Computed values

formula  symmetry  system  method  remark  result
Ir(CH2CCH2)(CO)3* on Si-terminated IrSi(011) (setting with b < a < c)  -  -  rev-vdW-DF2  -  longest C-O bond length within the adsorbate 1.19 Å
reaction CH3OH* → CH3* + OH* on Ru(0001) precovered with 1.3 (EtCp) per nm²  -  surface cell area 1.59 nm²  harmonic transition-state theory on RPBE//rev-vdW-DF2  only an estimate, as no saddle converged  log10 of the forward rate constant in s⁻¹ (200 °C) -3.7; log10 of the forward rate constant in s⁻¹ (300 °C) -0.8; log10 of the forward rate constant in s⁻¹ (400 °C) 1.2; log10 of the backward rate constant in s⁻¹ (300 °C, per site at unit coverages) -4.7; log10 of the reaction probability per collision from the gas (300 °C, if the layer doesn't block it) -17.0
amorphous SiO2 with 4.1 OH per nm²  -  N atom (in C12H31MoN4; bonded to H, 2 C and Mo) of reacted Mo(NtBu)2(NMe2)2 (turned into C12H31MoN4 (with H from the slab, on O)), coverage 0.34 per nm²  HSE06 ΔSCF on r²SCAN+rVV10 geometries  not checked against measurements; one small patch, and a learned potential made the glass; the surface is metastable, as it has a lower form; other products may be lower  core-level N 1s binding-energy shift (relative to N bonded to 2 C and Mo in gaseous Mo(NtBu)2(NMe2)2) 2.14 eV
Sn(acac)2 adsorbed on hydroxylated α-Al2O3(0001), with 15.3 bridging OH per nm²  -  coverage 0.73 per nm², intact  r²SCAN+rVV10  not checked against measurements  adsorption energy (negative if bound) -1.46 eV
the gas-phase protolysis Ru(CH3)Cp(CO)2 + HI → RuCpI(CO)2 + CH4  -  -  r²SCAN-D4//ωB97X-D3(BJ)  the same calculation in ωB97M-V missed its lab check on activation energies  activation enthalpy at 298 K (from separated reactants, singlet path) 59.4 kJ/mol
nitrogen incorporated in place of oxygen in a low-density amorphous InGaZnO4 network (mass density 4.75 g/cm³)  -  O site originally coordinated by Ga (1.83 Å), Zn (2.00 Å) and In (2.06 Å), EF at the CBM, referenced to ½N2 and ½O2  DD-PBE0  a learned potential made the glass; not checked against measurements, and a related check on crystals missed; a single hole may be bound too weakly; one site in one model  formation energy (charge 0) 4.40 eV
AlH2Cp adsorbed on Al-terminated Al3Ti(110)  -  -  rev-vdW-DF2  this method missed its lab check  formation energy (against AlH2Cp(g)) -2.25 eV; formation energy (against Al(s), CH4(g) and H2(g)) 4.33 eV
amorphous In-Ga-Zn-O (In:Ga:Zn = 4:2:3)  -  In atom (bonded to 6 O at 2.08 to 2.32 Å), melt-quench model no. 2, without defects  r2SCAN  such values missed their lab check, which had only other elements; a learned potential made the glass; the sign means little, as η is near 1  quadrupole coupling C_Q of ¹¹⁵In -149 MHz; field-gradient asymmetry η 0.90
e + SiCl3Br → Br + SiCl3+ + 2e (dissociative ionization, gas phase)  -  -  PBE0-D3(BJ)//ωB97X-D3(BJ)  not checked against measurements  thermochemical threshold energy at 0 K 11.79 eV
ZrO2 in the tetragonal P42/nmc structure with Sc replacing 6.25% of the cations, charge-balanced by vacancies on 1.56% of the O sites  -  epitaxially strained to the (111) plane of the polar phase at 0% biaxial strain, in its own lowest-energy orientation, single Zr30Sc2O63 SQS  PBEsol  not checked against measurements  mean optical permittivity 5.53
amorphous Si3N4  -  reaction Si-N + NH3 → Si-NH2 + H-N of one molecule with one Si-N bond, at one 1.8 Å bond picked for a low transition state, with the attacked Si bonded to 4 N, and the leaving N to 3 Si at angles of 114° and 115° to the bond  rev-vdW-DF2 on r²SCAN+rVV10 geometries  not checked against measurements; a learned potential made the glass; other bonds change too  energy of the molecule beside the bond before it reacts (relative to the free gas and the empty glass) -0.67 eV
Ge(100)-(2×1), with one H on each dimer atom  -  etch step (*Ge)2(*GeH)GeH + HF(g) + HF(g) → (*Ge)2(*GeH)GeF + HF(g) + H2(g) (HF replacing H, with a second HF as the proton's relay), 1.28 nm² cell  transition-state theory on HSE06-D3(BJ)//r²SCAN+rVV10 with a ωB97M-V cluster correction  r2SCAN+rVV10 missed its lab check on barriers  log10 of the rate constant of crossing the barrier in s⁻¹ (from the adsorbed state, 25 °C) -6.7; log10 of the rate constant of crossing the barrier in s⁻¹ (from the adsorbed state, 250 °C) 1.5; log10 of the rate constant of crossing the barrier in s⁻¹ (from the adsorbed state, 600 °C) 5.9
clean Si(001)-2×1, with one Sn atom just under the site  -  reaction GeH4(g) → GeH3* + H* (dissociative adsorption) at the two atoms of one dimer (bare Si and bare Si), 2.36 nm² cell  rev-vdW-DF2//r²SCAN+rVV10  not checked against measurements  adsorption energy before reaction (negative if bound) -0.36 eV; reaction energy (from the separated reactants to the product) -2.14 eV
Li2Pd  P6/mmm  structure optimized with r2SCAN  PBEsol  the lattice has imaginary phonons at 295 K in one or more functionals  ballistic conductance per area (across the (0001) plane) 0.832 ×10¹⁵ S/m²; ballistic conductance per area (across the (10-10) plane) 0.409 ×10¹⁵ S/m²; ballistic conductance per area (across the (11-20) plane) 0.395 ×10¹⁵ S/m²; ballistic conductance per area (across the (10-11) plane) 0.716 ×10¹⁵ S/m²
first transition state in the aqueous oxidation of the Si-C bond of SiF3-CH3 (a cluster model of a low-k organosilicate) by H2SO5  -  3 further explicit waters, etchant at 1 mol/L, its parts already together, multistep oxidation; at this point: Si-O forms and H transfer  B3LYP-D4/C-PCM  -  Si-C distance (bond to the leaving group) 1.856 Å; magnitude of the imaginary frequency 239 cm-1; Si-O distance (forming bond) 1.940 Å; angle between the forming bond and the bond to the leaving group 87 degrees
pristine (-111) facet of m-HfO2  -  Cl atom (bonded to Hf) of intact adsorbed HfCl4, θ = 0.76 nm⁻²  PBEsol ΔSCF on r²SCAN+rVV10 geometries  its lab check passed, but had no case like this; partly dissociated, with a bond stretched by over 18%  core-level Cl 2p3/2 binding energy (from the vacuum level of the adsorbate-free surface, calibrated to one measured line) 203.84 eV